1. rutile germanium dioxide, substitutional Ru on the Ge site (Ru_Ge), charge 0, spin 1, about D2h symmetry, nucleus: Ge with 6 O at 1.86 to 1.91 Å, 3.46 Å from the atom with the most spin, mean of 4 alike: PBEsol on HSE06 geometries (remark: the isotropic part lacks core polarization) ⁷³Ge Fermi contact hyperfine interaction -2.11 MHz, b(⁷³Ge) (hyperfine tensor with A∥ = a + 2b) -0.16 MHz
2. monoclinic gallium oxide, substitutional Ge on the Ga site paired with substitutional Mg on the Ga site (Ge_Ga–Mg_Ga), charge +1, spin 1/2, on the Ga site with 4 O at a mean 1.84 Å and the Ga site with 6 O at a mean 2.00 Å, about C1 symmetry, nucleus: Ge with 4 O at 1.73 to 1.77 Å, part of the defect, 3.71 Å from the atom with the most spin: HSE06 (remark: the isotropic part lacks core polarization) ⁷³Ge Fermi contact hyperfine interaction 0.26 MHz, b(⁷³Ge) (hyperfine tensor with A∥ = a + 2b) -0.05 MHz
3. diamond-cubic germanium, substitutional Cd (Cd_Ge), at the measured lattice, charge -1, spin 1/2, about Cs symmetry, nucleus: Ge with 3 Ge at 2.42 to 2.43 Å and 1 Cd at 2.58 Å, with the most spin: r²SCAN on HSE06 geometries (remark: probably depends on the cell's size; sensitive to the k-mesh; the isotropic part lacks core polarization) ⁷³Ge Fermi contact hyperfine interaction -25.9 MHz, b(⁷³Ge) (hyperfine tensor with A∥ = a + 2b) -10.4 MHz
4. zinc-blende SiGe in F-43m, Cr on Si's site, an ordered alloy, charge -1, spin 3/2, about C3v symmetry, nucleus: Ge with 3 Si at 2.37 to 2.40 Å and 1 Cr at 2.46 Å, 2.46 Å from the atom with the most spin, mean of 3 alike: HSE06 (remark: may be spin-contaminated; the isotropic part lacks core polarization) ⁷³Ge Fermi contact hyperfine interaction 30.3 MHz, b(⁷³Ge) (hyperfine tensor with A∥ = a + 2b) 2.60 MHz